Computed values

r²SCAN+D3(BJ) predicts that C<sub>7</sub>H<sub>9</sub>NO<sub>6</sub>S [No. 2] (remark: without LO-TO splitting) has a highest zone-center phonon of 3233 cm-1.

SevenNet-0 (machine-learned potential) gives Mn<sub>6</sub>Te<sub>5</sub>S [No. 155] (remark: not the ground state; without LO-TO splitting) a highest zone-center phonon of 175 cm-1.

PET-OMat-S (machine-learned potential) gives Co<sub>3</sub>Pt [No. 44] (remark: without LO-TO splitting) a highest zone-center phonon of 270 cm-1.

PET-OMat-S (machine-learned potential) predicts that In<sub>4</sub>Ni [No. 139] (remark: without LO-TO splitting) has a highest zone-center phonon of 145 cm-1.